Relaxed structures from a DFT study of one Rh atom on free-standing monolayer 1T-HfS2 with one S vacancy in the upper face

They can include metastable forms and reference structures, such as a clean host or a free molecule. Learned potentials proposed many of the starting structures, and made any amorphous part.

A slab (Hf16S31), relaxed in r2SCAN+rVV10:
47
Lattice="14.5334 0 0 -7.2667 12.5863 0 0 0 17" pbc="T T F"
S 3.751 2.168 6.939
S 10.707 2.168 6.938
S 7.229 8.194 6.94
S -0.037 2.008 7.123
S 7.229 2.101 7.128
S -1.864 5.231 7.108
S 1.789 5.23 7.109
S 5.432 5.214 7.129
S 9.027 5.214 7.128
S -3.671 8.361 7.109
S -0.037 8.372 7.088
S 3.596 8.361 7.109
S -1.845 11.524 7.109
S 1.77 11.523 7.109
S -5.548 11.553 7.124
S 5.474 11.553 7.124
Hf 2.052 1.187 8.252
Hf 12.405 1.188 8.25
Hf 7.229 10.154 8.254
Hf -0.038 4.183 8.525
Hf -1.85 7.325 8.534
Hf 1.776 7.325 8.534
Hf -3.665 10.466 8.526
Hf -0.037 10.465 8.535
Hf 3.59 10.466 8.526
Hf 5.485 1.025 8.577
Hf 8.973 1.024 8.577
Hf 3.628 4.241 8.578
Hf 7.229 4.176 8.618
Hf 10.831 4.242 8.577
Hf 5.372 7.262 8.578
Hf 9.087 7.262 8.577
S 3.52 0.024 9.896
S 10.939 0.024 9.895
S 1.779 3.04 9.895
S 12.68 3.039 9.895
S 5.488 9.464 9.896
S 8.971 9.464 9.896
S 5.405 3.123 10.013
S 9.054 3.123 10.012
S -0.037 6.252 9.976
S 7.23 6.283 10.012
S -1.873 9.431 9.977
S 1.799 9.431 9.977
S 3.587 6.279 10.062
S 10.872 6.279 10.062
S -0.037 12.557 10.062
